{"formula": "tetragonal intermetallic Co5Pt4Ni4", "sg": "I4/m", "case": "(100) surface plane, 9.2 Å film", "xc": "DFT (r2SCAN)", "density of states within about 0.2 eV of the Fermi energy [states/eV per atom]": 0.928, "spin polarization around the Fermi energy [%]": -73.84, "highest spin magnetic moment among all atomic sites [μB]": 2.209}
{"formula": "Pd6SiSb2", "sg": "P-62m", "case": "(10-10) surface, 12.1 Å film", "xc": "r²SCAN+SOC", "density of states within about 0.2 eV of the Fermi energy [states/eV per atom]": 0.218}
{"formula": "intermetallic CaMgGa2Al", "case": "film with its surfaces parallel to the (100) planes, about 11 Å thick", "xc": "hybrid DFT (HSE06)", "density of states within about 0.2 eV of the Fermi energy [states/eV per atom]": 0.313}
{"formula": "hexagonal SrGaSi (strontium gallium silicide)", "sg": "P-6m2", "xc": "DFT (r2SCAN)", "density of states within about 0.2 eV of the Fermi energy [states/eV per atom]": 0.336, "average Fermi velocity [10⁵ m/s]": 6.508}
{"formula": "tetragonal yttrium nickel borocarbide (YNi2B2C)", "sg": "I4/mmm", "xc": "DFT (LDA)", "density of states within about 0.2 eV of the Fermi energy [states/eV per atom]": 0.492}
{"formula": "tetragonal intermetallic Mg2Pt", "sg": "I4/mcm", "case": "(101) surface plane, 10.5 Å film", "xc": "DFT (PBEsol)", "remark": "doubtful", "density of states within about 0.2 eV of the Fermi energy [states/eV per atom]": 0.415}
{"formula": "AuCu2In4", "case": "(100) film, about 11 Å thick (on the ordered crystal's own axes)", "xc": "DFT (PBEsol)", "remark": "doubtful", "density of states within about 0.2 eV of the Fermi energy [states/eV per atom]": 0.434}
{"formula": "VMo2C2", "sg": "R-3m", "case": "(11-20) surface, 5.9 Å film", "xc": "hybrid DFT (HSE06)", "density of states within about 0.2 eV of the Fermi energy [states/eV per atom]": 0.477}
{"formula": "hexagonal Zr2TiN (zirconium titanium nitride)", "sg": "P6_3/mmc", "case": "(11-20) surface plane, 7.9 Å film", "xc": "DFT (LDA)", "density of states within about 0.2 eV of the Fermi energy [states/eV per atom]": 1.052}
{"formula": "Cu2Al", "sg": "Cmcm", "xc": "DFT (PBEsol)", "density of states within about 0.2 eV of the Fermi energy [states/eV per atom]": 0.287}
{"formula": "monoclinic WSnS2Se2", "sg": "Cm", "case": "2D form, 1 layer", "xc": "r²SCAN+rVV10", "density of states within about 0.2 eV of the Fermi energy [states/eV per atom]": 0.292}
{"formula": "Ti2N", "sg": "P-31m", "case": "(10-11) surface, 12.9 Å film", "xc": "HISS", "density of states within about 0.2 eV of the Fermi energy [states/eV per atom]": 0.403}